{"formula": "MoGeSi", "sg": "I4mm, no. 107", "xc": "PBE", "formation energy [eV/atom]": -0.29}
{"formula": "ordered GeAs₀.₅P₀.₅", "sg": "Cm, no. 8", "case": "two-dimensional (2D) nanosheet, 1-layer-thick film", "xc": "r2SCAN+D3(BJ)", "remark": "doubtful: it includes the strain energy of another functional's geometry", "formation energy [eV/atom]": 0.04}
{"formula": "orthorhombic perovskite LaScO₃", "xc": "PBE", "formation energy [eV/atom]": -3.54}
{"formula": "Nb₃Co₈Al", "sg": "C2/m, no. 12", "xc": "PBEsol", "formation energy [eV/atom]": -0.26}
{"formula": "In₂BPSb₂", "sg": "P3m1, no. 156", "xc": "PBE", "formation energy [eV/atom]": 0.22}
{"formula": "CdMg3O4", "sg": "Pm", "xc": "PBEsol", "formation energy [eV/atom]": -2.27}
{"formula": "ordered Al₀.₂₅Ga₀.₇₅Te₀.₅Se₀.₅", "case": "two-dimensional (2D) nanosheet", "xc": "r²SCAN", "remark": "doubtful: it includes the strain energy of another functional's geometry", "formation energy [eV/atom]": -0.54}
{"formula": "NbWS₂Se₂", "sg": "Cm, no. 8", "case": "two-dimensional (2D) nanosheet, 1-layer-thick film", "xc": "PET-OMat-S (machine-learned potential)", "remark": "doubtful: it includes the strain energy of another functional's geometry", "formation energy [eV/atom]": -0.82}
{"formula": "NaMo₃S₃", "sg": "P6₃/m, no. 176", "xc": "WC", "remark": "doubtful: it includes the strain energy of another functional's geometry", "formation energy [eV/atom]": -0.77}
{"formula": "ordered Ta₃Sn₀.₂₅Ge₀.₂₅Si₀.₅", "sg": "Fm-3, no. 202", "xc": "LAK", "remark": "doubtful: it includes the strain energy of another functional's geometry", "formation energy [eV/atom]": -0.16}
{"formula": "Ti2NF2Br", "sg": "Pmmm", "xc": "SevenNet-l3i5 (machine-learned potential)", "formation energy [eV/atom]": -2.16}
{"formula": "Cd2Hg2S3Se", "sg": "Pmm2", "xc": "LDA", "formation energy [eV/atom]": -0.44}
{"formula": "VTaO₄", "sg": "I4₁md, no. 109", "xc": "PBE", "remark": "doubtful: it includes the strain energy of another functional's geometry", "formation energy [eV/atom]": -2.68}
{"formula": "Al₂InB₃Sb₃As₃", "sg": "Cm, no. 8", "xc": "r²SCAN", "formation energy [eV/atom]": 0.22}
{"formula": "Nb₂CN", "sg": "Amm2, no. 38", "xc": "PET-MAD-S 1.6 (machine-learned potential)", "formation energy [eV/atom]": -0.92}
{"formula": "ordered Sn₀.₅Ge₀.₅Te", "sg": "Cm, no. 8", "xc": "LDA+SOC", "remark": "doubtful: it includes the strain energy of another functional's geometry", "formation energy [eV/atom]": -0.18}